Ni(iPr-amd)2/purge/Al(C2H5)3/purge thermal ALD process for Ni2Al3 on Ni2Al3(10-11) (Al termination), doses: 10 Pa for 2 s then 100 Pa for 10 s, with 5 s purges, iPr-amd: N,N'-diisopropylacetamidinate by a mean-field microkinetic model on r2SCAN+rVV10//rev-vdW-DF2 (worse than guessing on published processes) (remark: this model missed its lab check; the precursor already loosens a ligand as it lands; the model has no sink for the precursor's carbon, so any that stays limits growth; saturation is unsure, as dense layers rebuild the surface; self-limited growth, with solid AlN favoured; not yet steady) -> net areal density of Al atoms added per cycle at 200 °C 0.22 atoms/nm², net areal density of Ni atoms added per cycle at 200 °C 0.20 atoms/nm²
thermal atomic layer deposition of NiAl from Ni(CO)4, followed by Al(CH3)2Cl and then H2, on the mixed Al/Ni-terminated NiAl(110) surface, doses: 10 Pa for 2 s then 100 Pa for 10 s then 100 Pa for 10 s, with 5 s purges by a mean-field microkinetic model on rev-vdW-DF2 (worse than guessing on published processes) (remark: this model missed its lab check; growth from the precursor alone may be false; the model has no sink for the precursor's carbon, so any that stays limits growth; unlimited, CVD-like growth from an endless supply of gas, off the film's composition, with solid C favoured) -> net areal density of Al atoms added per cycle at 100 °C 0.015 atoms/nm², net areal density of Ni atoms added per cycle at 100 °C 15 atoms/nm², net areal density of Ni atoms added per cycle at 200 °C 6800 atoms/nm², net areal density of Ni atoms added per cycle at 300 °C 170000 atoms/nm²
thermal ALD of IrAl on Al/Ir-terminated IrAl(110) from Ir(C2H4)2Cp, then Al(CH3)3, then H2, doses: 10 Pa for 2 s then 100 Pa for 10 s then 100 Pa for 10 s, with 5 s purges by a mean-field microkinetic model on optB88-vdW//rev-vdW-DF2 (worse than guessing on published processes) (remark: this model missed its lab check; the model has no sink for the precursor's carbon, so any that stays limits growth; self-limited growth, off the film's composition, with solid C favoured; the amount may depend on the film's assumed reach) -> net areal density of Al atoms added per cycle at 400 °C 5.8 atoms/nm², net areal density of Ir atoms added per cycle at 400 °C 3.4 atoms/nm²
thermal ALD of ZrAl3 on Al-terminated D023-ZrAl3(110) from Zr(CH3O)(MeCp)2(CH3), then Al(C2H5)3, doses: 10 Pa for 2 s then 100 Pa for 10 s, with 5 s purges by a mean-field microkinetic model on rev-vdW-DF2 (worse than guessing on published processes) (remark: this model missed its lab check; the model has no sink for the precursor's carbon, so any that stays limits growth; no growth of ZrAl3, with solid ZrC favoured; that may be false, as this functional puts deposition too far uphill) -> net areal density of Al atoms added per cycle at 100 °C 0.00 atoms/nm², net areal density of Zr atoms added per cycle at 100 °C 0.00 atoms/nm²
thermal ALD of RuAl on Al/Ru-terminated RuAl(110) from Ru(acac)2(CO)2, then AlH3(N(CH3)3), doses: 10 Pa for 2 s then 100 Pa for 10 s, with 5 s purges, acac: acetylacetonate by a mean-field microkinetic model on RPBE//rev-vdW-DF2 (worse than guessing on published processes) (remark: this model missed its lab check; the model has no sink for the precursor's carbon, so any that stays limits growth; the cycles deposit an excess of the co-reactant's metal, with solid Al4C3 favoured; the co-reactant alone keeps depositing its own metal) -> net areal density of Al atoms added per cycle at 200 °C 300000 atoms/nm², net areal density of Ru atoms added per cycle at 200 °C 0.00 atoms/nm²